{"compound": "amorphous Al2O3 with 7.2 F per nm²", "system": "intact adsorbed NF3, coverage 0.90 per nm²", "method": "r2SCAN on r2SCAN+rVV10 geometries", "remark": "one small patch, and a learned potential made the glass; the surface is metastable, as it has a lower form; partly dissociated, with a bond stretched by over 18%; at best metastable, as a reacted form is lower", "shift of the vacuum level by the adsorbate (relative to the adsorbate-free surface) [eV]": -0.66}
{"compound": "α-cristobalite SiO2(101) with 4.9 single silanols per nm²", "system": "adsorbed product of the step Al-O-H* + Hf(NMe2)4 → Al-O-Hf(NMe2)3* + HNMe2 (earlier: AlMe3 monomer binds at O-H and loses Me as CH4, then H2O replaces the grafted group's Me with OH, releasing CH4 (twice)), coverage 0.61 per nm²", "method": "r2SCAN on r2SCAN+rVV10 geometries", "remark": "the product may have lower forms", "shift of the vacuum level by the adsorbate (relative to the adsorbate-free surface) [eV]": -0.61}
{"compound": "H–Si(100)(2×1) with one Si–H bond per dimer atom", "system": "reacted AlHMe2 (inserted into a surface Si-Si bond), coverage = 0.85/nm2", "method": "r2SCAN on r2SCAN+rVV10 geometries", "remark": "other products may be lower", "shift of the vacuum level by the adsorbate (relative to the adsorbate-free surface) [eV]": -0.01}